gas-phase dissociative ionization e⁻ + tBuNHNH2 → (CH3)2CNHNH2 + CH3⁺ + 2 e⁻, parent molecule: tert-butylhydrazine by ωB97M-V//ωB97X-D3(BJ) → thermochemical threshold energy at 0 K 13.17 eV
amorphous gallium zinc oxide with an atomic Ga:Zn ratio of 1:5, O atom (neighbours Zn at 1.89 Å (which has 3 O), Zn at 1.98 Å (4 O), Zn at 2.06 Å (4 O), Zn at 2.17 Å (3 O); 3.3 Å from the defect) at an O vacancy holding one H (charge -1; as H on metal; the missing O was bonded to 4 Zn; nearest metals Zn at 1.7 Å, Zn at 2.1 Å, Zn at 2.2 Å, Zn at 2.7 Å and Ga at 3.1 Å) by HSE06 on r²SCAN geometries (remark: such values missed their lab check; a learned potential made the glass; it may ionize in a larger cell; metals trap two of the electrons, and in HSE06 such forms are almost never as stable as charge +1) → quadrupole coupling C_Q of ¹⁷O 1.73 MHz, field-gradient asymmetry η 0.48
amorphous InGaZnO4 bearing 6.9 OH groups per square nanometer, N atom (bonded to 2 C and Hf) of intact adsorbed Hf(NMe2)4, surface coverage 0.86 nm⁻² by r²SCAN+rVV10 (remark: one small patch, and a learned potential made the glass; the surface is metastable, as it has a lower form) → bond length N-C 1.45 Å, bond length N-Hf 2.06 Å, height above the adsorbate-free surface's top heavy atom 3.1 Å
amorphous HfO2 bearing 6.7 OH groups per square nanometer, surface Hf atom (bonded to 6 O, and to Cl of the adsorbate; 3.3 Å below the adsorbate-free surface's top heavy atom; one of 2 alike) beside intact adsorbed ZrCl4, surface coverage 0.84 nm⁻² by r²SCAN ΔSCF on r²SCAN+rVV10 geometries (remark: its lab check passed, but had no case like this; one small patch, and a learned potential made the glass; a bond of the surface opens; less sure for a transition metal in a compound) → core-level Hf 4f7/2 binding-energy shift (relative to the substrate's own line) 0.17 eV, initial-state part of the Hf 4f7/2 shift (relative to the substrate's own line) 0.18 eV, final-state (screening) part of the Hf 4f7/2 shift (relative to the substrate's own line) -0.01 eV
free-standing ZrO2 slab (parent phase: tetragonal P42/nmc, orientation: (112), cation layers: 8), Miller indices referred to a 3.6 × 3.6 × 5.2 Å cell, 3 NH3 adsorbed per 37 Å² surface cell on each side by PBEsol on r²SCAN+rVV10 geometries (remark: not checked against measurements; it may have no barrier to the lower form; some molecules are loosely bound and turn easily; sensitive to the arrangement of H; only metastable) → magnitude of the difference between its faces' vacuum levels 0.00 eV
Si(100)-(2×1), with one H on each dimer atom, etch step (*Si)2(*SiH)SiF + H2O(g) → (*Si)2SiF(OH) + *SiH2 (H2O breaking the Si-Si dimer bond), 1.18 nm² cell by r²SCAN+rVV10 → zero-point correction to the activation barrier (from the adsorbed state) -0.04 eV, zero-point correction to the transition-state energy (relative to the separated reactants) 0.03 eV, zero-point correction to the adsorption energy before reaction 0.07 eV, zero-point correction to the reaction energy (from the separated reactants to the product) 0.01 eV
monoclinic Ga2O3, Ga-site Cr (Cr_Ga), Ga sublattice position coordinated by 6 O atoms, mean separation 2.00 Å, total spin magnetization 2 μB (charge state +1), 3 μB (charge state 0) by r²SCAN + one-dimensional multiphonon theory with HSE06 coupling (remark: other routes probably dominate; such values missed their lab check badly, and real capture can be far faster) → direct multiphonon capture cross-section at 300 K (electron capture at charge +1) 1.1e-23 cm²
amorphous Al2O3 surface bearing 7.2 OH groups per nm², reaction O-[C3H7Cl2Si]* + MoCl5 → O-MoCl4* + [C3H7Cl2Si]Cl at a full inhibitor layer of trichloro(propyl)silane (bound by Si(nPr)Cl3 + H* → SiC3H7Cl2* + HCl; 2.7 per nm²), less one molecule per cell,, 10 Pa gas pressure, 1.11 nm² cell by transition-state theory on optB88-vdW//r²SCAN+rVV10 (remark: not checked against measurements; an unconfirmed saddle; one patch of a glass that a learned potential made; the slab has a lower form; with estimated vibrations) → log10 of the rate constant of the reaction from the adsorbed state in s⁻¹ (400 °C) 1.0
clean Ru(0001) single-crystal surface, ordered monolayer of the carboxylic acid C9H18O2 (R-COOH → RCOO* + ½ H2, R = octyl), 1-molecule cell, 5.29 molecules/nm² by optB88-vdW on rev-vdW-DF2 geometries (remark: not checked against measurements) → reaction energy per molecule (from the uncoated surface and the gas, negative if favourable) -2.23 eV
reaction H2O* + Cl* → HCl* + OH* on the Ni(111) surface by harmonic transition-state theory on r²SCAN+rVV10//rev-vdW-DF2 (remark: the same calculation in rev-vdW-DF2 missed its lab check on barriers) → log10 of the forward rate constant in s⁻¹ (200 °C, per site at unit coverages) 0.6, log10 of the forward rate constant in s⁻¹ (300 °C, per site at unit coverages) 2.8, log10 of the forward rate constant in s⁻¹ (400 °C, per site at unit coverages) 4.3, log10 of the backward rate constant in s⁻¹ (300 °C, per site at unit coverages) 12.1
gas-phase reaction SMe → S + Me by a collision-limit estimate on r²SCAN-D4//PBE0-D3(BJ) (remark: not checked against measurements) → log10 of an upper bound on the high-pressure rate constant in s⁻¹ (200 °C) -16.9, log10 of an upper bound on the high-pressure rate constant in s⁻¹ (300 °C) -11.1, log10 of an upper bound on the high-pressure rate constant in s⁻¹ (400 °C) -7.0
fcc Ir(111)/N (3.5 atoms/nm²)/fcc Ir(111) interface, stack order bottom → top, close-packed atomic rows parallel, both electrodes aligned by GGA-PBEsol (remark: the same calculation in r2SCAN missed its lab check; an idealized interface) → work of separation (at the weakest cut) 3.69 J/m²